Computed values

At the TPSS level, Ga3NPSb (P3m1) (at 6 GPa) (remark: doubtful) shows a density of states within about 0.2 eV of the Fermi level of 0.203 states/eV per atom.
At the DFT (r2SCAN) level, YPt₂Zn₃ (Imm2) (using the YPt₂Au₃ cell parameters) shows a density of states within about 0.2 eV of the Fermi level of 0.376 states/eV per atom, a Drude plasma energy (mean over directions) of 4.023 eV and a resistivity times mean free path, ρλ (mean over directions) of 18.10 10⁻¹⁶ Ω m².
At the hybrid DFT (HSE06) level, W₅Ag (Cmmm) shows a density of states within about 0.2 eV of the Fermi level of 0.537 states/eV per atom.
At the r²SCAN+rVV10 level, MnPtNi₄ (Cmmm) shows a density of states within about 0.2 eV of the Fermi level of 0.721 states/eV per atom, a spin polarisation near the Fermi level of -49.71 % and a largest spin moment on one atom of 3.794 μB.
At the WC level, NiGe2 (Fm-3m) shows a density of states within about 0.2 eV of the Fermi level of 0.370 states/eV per atom and a mean Fermi velocity of 7.922 10⁵ m/s.
According to DFT (PBEsol), SrLaAu₂P₂ (P-3m1) (using the SrLaPt₂P₂ cell parameters) has a density of states within about 0.2 eV of the Fermi level of 0.376 states/eV per atom.
At the DFT (r2SCAN) level, HfTiCN (Pmn2₁) shows a density of states within about 0.2 eV of the Fermi level of 0.271 states/eV per atom.
At the hybrid DFT (HSE06) level, LiRuIn₂ (Fm-3m) shows a density of states within about 0.2 eV of the Fermi level of 0.405 states/eV per atom and a mean Fermi velocity of 8.009 10⁵ m/s.
At the MS1 level, ScRhPtZn (F-43m) shows a density of states within about 0.2 eV of the Fermi level of 0.390 states/eV per atom and a mean Fermi velocity of 3.959 10⁵ m/s.
At the DFT (PBEsol) level, ZrHfNbN3 (P3m1) (-1.5% biaxial strain in the (0001) plane) shows a density of states within about 0.2 eV of the Fermi level of 0.341 states/eV per atom, an energy relative to the unstrained cell of 7.704 meV/atom and a mean in-plane stress, positive in tension of -7.314 GPa.
According to DFT (PBEsol), Y2RuZn2 (I4/mmm) (remark: doubtful) has a density of states within about 0.2 eV of the Fermi level of 0.388 states/eV per atom.
At the mBEEF level, MgRh₅ (R32) shows a density of states within about 0.2 eV of the Fermi level of 1.319 states/eV per atom.
At the DFT (r2SCAN) level, Er₂Ni₂Al (Immm) shows a density of states within about 0.2 eV of the Fermi level of 0.899 states/eV per atom, a spin polarisation near the Fermi level of -31.64 % and a largest spin moment on one atom of 2.910 μB.
According to DFT (r2SCAN), Ti₂Cr (Cmcm) (uniaxially strained by +1.2% along [010]) has a density of states within about 0.2 eV of the Fermi level of 1.350 states/eV per atom, an energy relative to the unstrained cell of 1.020 meV/atom and a uniaxial stress, positive in tension of 1.518 GPa.
At the WC level, Pt₂CuLi (Pmmm) shows a density of states within about 0.2 eV of the Fermi level of 0.716 states/eV per atom and a mean Fermi velocity of 4.190 10⁵ m/s.
According to DFT (r2SCAN), Zr₄CdGa (I422) (uniaxially strained by +1% along [110]) has a density of states within about 0.2 eV of the Fermi level of 0.993 states/eV per atom, an energy relative to the unstrained cell of 0.391 meV/atom and a uniaxial stress, positive in tension of 0.885 GPa.